DFT results

crystal, symmetry, system, functional, remark, result
(11-20) KHoS2 surface, "R-3m, No. 166", 4.0 Å slab, DFT-PBEsol, not the ground state, conduction band minimum below the vacuum level 4.31 eV
V6RhGa, "Pm-3, No. 200", "Fe incorporated on the Rh sublattice (Fe_{Rh}), 1-in-4 replacement", r2SCAN+rVV10, -, substitution energy 1.13 eV
CoPt4, -, "(10-11)-cut slab, ~7 Å slab cut parallel to {733} of the cubic parent structure, with Ni occupying the outermost Pt sites", DFT-PBEsol, -, magnetic moment per atom 0.62 μ_B/atom
double perovskite Sr2FeMoO6, "I4/m, No. 87", "vanadium incorporated on the Mo sublattice, 1-in-4 replacement", DFT-r2SCAN, -, substitution energy -1.44 eV
ordered MoS1.75Te0.25, "P3m1, No. 156", "neutral S vacancy defect (Vac_{S}) (site 6 of 7), 36-atom supercell, referenced to the pure elements", r2SCAN+D3(BJ), -, formation energy E_f 3.45 eV
FeSb2O6, "P4_2/mnm, No. 136", "neutral Fe vacancy defect (Vac_{Fe}), periodic cell with 36 atoms", DFT-PBEsol, -, average DOS within approximately ±0.4 eV of the Fermi level 0.151 states/eV per atom; degree of spin polarisation around EF -87.65 %; total magnetization of the cell 14.03 Bohr magnetons; largest on-site spin moment 3.811 Bohr magnetons
N2S3Cl2, -, "Br incorporated on the S sublattice (Br_{S}) (site 3 of 3) in a sheet, 1-in-15 replacement", DFT-r2SCAN, doubtful, conduction band minimum below the vacuum level 5.08 eV
ordered GaSe0.5S0.5, -, two-dimensional (2D) nanosheet, sX-LDA, -, ionization potential 6.51 eV
BaTl2S2, "R-3m, No. 166", "In incorporated on the Tl sublattice (In_{Tl}), 1-in-14 replacement", B1WC, -, computed largest energy gap near the Fermi level 2.196 eV; computed energy separation between the highest filled and lowest empty states 2.196 eV
Mg2Sc2Pt3, "R-3m, No. 166", "neutral Pt antisite on the Sc site (Pt_{Sc}), 49-atom supercell, referenced to the pure elements", DFT-r2SCAN, -, formation energy E_f 1.83 eV
Sc2CuGa2, P4/mbm, "neutral Ga-on-Cu antisite, 30-atom cell, from the pure elements", DFT-PBEsol, -, formation energy E_f -0.74 eV
TaCuAl6, P4/mmm, "neutral Al-on-Ta antisite, 32-atom cell", DFT-PBEsol, -, average DOS within approximately ±0.4 eV of the Fermi level 0.449 states/eV per atom
Ti6CN3, "P2_1/m, No. 11", -, DFT-PBEsol, -, ΘD (elastic) 723.2 K
Hf3Se4Te2, C2/m, "sheet, 2 layers", optB88-vdW, -, ionization potential 5.21 eV
(100) Ga2BAs3 surface, "I-4m2, No. 119", 9.4 Å slab, HISS, -, ionization potential 5.20 eV
HfNbSn2S8, -, two-dimensional (2D) nanosheet, DFT-r2SCAN, -, a 3.591 angstrom; b lattice parameter 12.70 angstrom; vertical height h between the lowest and highest atoms 3.045 angstrom